First-principles data

- (0001)-oriented β-Si3N4 with 6.0 NH2 and 6.0 NH surface species per nm², band of the torsion of CH3 bonded to C (mixed with the rock of CH3 bonded to C; skeletal bend at Ru bonded to six C and N; one mode per cell) at the reacting site after the step Ru(dmbd)(CO)3 → Ru(dmbd)(CO)2* + CO (dmbd = 2,3-dimethylbutadiene), 1.5 nm² surface cell: PBEsol (remark: not checked against measurements; the product may have lower forms) infrared intensity I⊥ (per cell, field perpendicular to the surface plane) 0.2 km/mol
- OH-terminated α-cristobalite SiO2(101) with 4.9 single Si-OH groups per nm², band of the bend of OH bonded to Si (the higher in wavenumber of 2 such; one mode per cell) at the reacting site after the step O-Hf(C5H5)(OH)2* + H2O → O-Hf(OH)3* + CpH (earlier: HfCp(NMe2)3 binds at O-H and loses NMe2 as HNMe2, then H2O replaces the grafted group's NMe2 with OH, releasing HNMe2 (twice)), 1.6 nm² surface cell: rev-vdW-DF2 (remark: not checked against measurements; the product may have lower forms) infrared intensity I⊥ (per cell, field perpendicular to the surface plane) 14 km/mol